{"formula": "a-InGaZnO4 at a low density of 4.75 g/cm³", "case": "O atom (of a hydroxyl; neighbours Ga at 1.87 Å (which has 4 O), In at 2.21 Å (6 O); H at 0.964 Å; 0.96 Å from the defect) at interstitial H (charge +1; as a hydroxyl; nearest metals Ga at 2.4 Å, In at 2.7 Å, Ga at 3.3 Å, Zn at 3.5 Å and Ga at 3.7 Å)", "xc": "HSE06 ΔSCF on r2SCAN geometries", "remark": "a learned potential made the glass; without the cell's charged background, about 0.2 eV higher per unit of positive charge", "core-level O 1s binding-energy shift (relative to its element's mean in the defect-free film) [eV]": 2.34}
{"formula": "H_i in a-In-Ga-Zn-O (In:Ga:Zn = 1:3:2)", "case": "number of atoms: 168, sample index: 3, Fermi level: CBM, reference: ½H2", "xc": "HISS", "remark": "a learned potential made the glass; not checked against measurements", "formation energy at the most stable site (charge +1) [eV]": -0.63, "formation energy at the most stable site (charge -1, counting only the hydride at -1) [eV]": 0.28, "formation energy at the most stable site (charge -1, as a hydroxyl beside two trapped electrons) [eV]": -0.11}
{"formula": "monoclinic hafnium dioxide", "case": "aluminum substituting for hafnium, q = -1, w/o free-carrier scattering, directional avg.", "xc": "PBEsol (partly with r2SCAN force constants) + T-matrix and Boltzmann transport", "remark": "the same calculation in r2SCAN missed its lab check on dopants that give free carriers; the defect's scattering is probably a little low; the host's anharmonic force constants fit less well than usual", "lattice thermal conductivity at 300 K (1e17 defects/cm³) [W/(m K)]": 13.1, "lattice thermal conductivity at 300 K (1e18 defects/cm³) [W/(m K)]": 13.1, "lattice thermal conductivity at 300 K (1e19 defects/cm³) [W/(m K)]": 12.9, "lattice thermal conductivity at 300 K (1e20 defects/cm³) [W/(m K)]": 11.2, "lattice thermal conductivity at 300 K (1e21 defects/cm³) [W/(m K)]": 6.38}
{"formula": "SiHI2 adsorbed on Si-terminated ZrSi2(021) (axes c < a < b)", "xc": "r2SCAN+rVV10//rev-vdW-DF2", "remark": "the same calculation in rev-vdW-DF2 missed its lab check", "formation energy (against HI(g), SiH4(g) and H2(g)) [eV]": -2.84}
{"formula": "β-Si3N4(0001) (NH2: 6.0 nm⁻², NH: 6.0 nm⁻²)", "case": "band of the umbrella of SiH3 bonded to N (mixed with the antisymmetric deformation of SiH3 bonded to N; one mode per cell) at the reacting site after the step N-H* + SiH3(NiPr2) → N-SiH3* + HNiPr2, 1.5 nm² surface cell", "xc": "rev-vdW-DF2", "remark": "not checked against measurements; the product may have lower forms", "infrared intensity (per cell, field normal to the surface) [km/mol]": 18}
{"formula": "amorphous Al2O3 with 7.2 OH/nm²", "case": "reaction O-H* + MoCl5 → O-MoCl4* + HCl at a full inhibitor layer of HCOOH (bound by HCOOH + OH* → CHO2* + H2O; 4.5 per nm²), surface cell area 1.11 nm²", "xc": "HSE06-D3(BJ)//r2SCAN+rVV10", "remark": "not checked against measurements; an unconfirmed saddle; one patch of a glass that a learned potential made; other bonds change too; the slab has a lower form", "transition-state energy (relative to the separated reactants) [eV]": 0.65, "activation barrier (from the adsorbed state) [eV]": 2.12, "shift of the transition-state energy by the inhibitor (inhibited less uninhibited surface, each at its best site) [eV]": 2.09}
{"formula": "Co_Al at the (112)[1-10] symmetric tilt grain boundary in θ-CuAl2", "case": "area per solute atom of 0.83 nm²", "xc": "RPBE", "remark": "not checked against measurements; a lower, rearranged form isn't counted", "segregation energy from a substitutional site in bulk CuAl2 (negative if bound) (most stable site) [eV]": -1.20}
{"formula": "gaseous OsI2", "case": "name: osmium diiodide", "xc": "B2GP-PLYP-D3(BJ)//ωB97X-D3(BJ)", "remark": "not checked against measurements", "vertical ionization energy [eV]": 8.54, "adiabatic ionization energy [eV]": 8.48, "adiabatic electron affinity [eV]": 2.88}
{"formula": "reaction Mo(CO)6(g) + 2 SiH4(g) → MoSi2(s) + 6 CO(g) + 4 H2(g), per Mo(CO)6 consumed", "xc": "RPBE//rev-vdW-DF2", "remark": "this method missed its lab check, putting depositions too far uphill", "electronic reaction energy [eV]": 3.15, "reaction free energy with each gas at 1 bar (200 °C) [eV]": -1.60, "reaction free energy with each gas at 1 bar (300 °C) [eV]": -2.49, "reaction free energy with each gas at 1 bar (400 °C) [eV]": -3.39}
{"formula": "a-In-Zn-O (cation ratio In:Zn = 1:2)", "case": "Zn atom (neighbours O at 1.94, 1.98, 2.00 and 2.05 Å; H at 1.77 Å; nearest metal Zn at 2.71 Å; 1.77 Å from the defect) at interstitial H (charge 0; as H on metal; nearest metals Zn at 1.8 Å, Zn at 1.8 Å, Zn at 1.9 Å, Zn at 2.8 Å and In at 3.2 Å)", "xc": "HSE06 on r2SCAN geometries", "remark": "a learned potential made the glass; the isotropic part lacks core polarization; this form is never the stable one in HSE06", "isotropic ⁶⁷Zn hyperfine coupling [MHz]": -31.9, "principal ⁶⁷Zn hyperfine value (smallest in size) [MHz]": -17.4, "principal ⁶⁷Zn hyperfine value (middle in size) [MHz]": -34.5, "principal ⁶⁷Zn hyperfine value (largest in size) [MHz]": -43.8}
{"formula": "monoclinic (P21/c) HfO2 with Al on 6.25% of the cation sites and compensating vacancies on 1.56% of the O sites, with the dopants filling adjacent cation planes in turn, normal to the polar phase's b axis", "case": "stress-free, Hf30Al2O63 cell", "xc": "r2SCAN+rVV10", "effective coordination number of Al": 4.7, "mean bond length of Al [Å]": 1.890, "effective coordination number of Hf": 6.6, "mean bond length of Hf [Å]": 2.117, "effective coordination number of O": 3.3, "mean bond length of O [Å]": 2.103}
{"formula": "amorphous In-Ga-Zn-O (In:Ga:Zn = 3:1:2)", "case": "O atom (bonded to 1 In, 1 Ga and 1 Zn; 3.92 Å from the defect) at an O vacancy holding one H (charge +1; as H on metal; the missing O was bonded to 3 In and 1 Zn; nearest metals Zn at 2.0 Å, In at 2.2 Å, In at 2.5 Å, In at 2.5 Å and In at 3.6 Å)", "xc": "r²SCAN", "remark": "such values missed their lab check; a learned potential made the glass", "quadrupole coupling C_Q of ¹⁷O [MHz]": 5.49, "field-gradient asymmetry η": 0.25}